Task: estimate the DFT-PBEsol result for CaO2 (space group C2/c).
Answer: ΔE relative to Immm -21.66 meV/atom